formula; symmetry; case; functional; nearest-neighbour Ar–Al distance, charge state +4 [Å]; nearest-neighbour Ar–B distance, charge state 0 [Å]; nearest-neighbour Ar–B distance, charge state -1 [Å]; nearest-neighbour Ar–B distance, charge state -2 [Å]
Al₇BN₈; Cm; Ar interstitial defect, atomically ordered alloy; DD-RSH-CAM; 2.39; 1.88; 1.98; 2.02